Calculated properties

Crystal	Case	Theory	Remark	E − 0.5 E(perovskite CaTiO₃) − 0.5 E(perovskite BaZrO₃) [meV per formula unit]
perovskite cell of 8 CaTiO₃ units with co-substitution of 4 Ca by Ba and 4 Ti by Zr	one quasi-random structure, cell and atomic positions fully optimized	LDA	not checked against measurements; the perovskite cell's tilts and polarity may come from its cation order	268.5